Calculated properties

crystal & case & functional & remark & trap energy E$_T$ − E$_v$ in InP band-edge reference, vertical transition -1 → 0 [eV] & Franck-Condon shift in the final state of the -1 → 0 charge transition [eV] & configuration coordinate displacement ΔQ for the 0/-1 transition [amu^½ Å] \\
\hline
near-interface oxygen vacancy in the Al$_2$O$_3$/In-terminated InP(001) stack & 0.1 Å into the amorphous Al2O3 from interface 1, the upper cation-terminated (001) face of InP against Al2O3, at a site bonded to 1 Al + 2 In & HSE06 & one site in one model; one charge is only metastable; includes a wider rearrangement of the stack; a charge may be bound only by the small cell; this method missed its lab check & 1.34 & 0.46 & 5.4 \\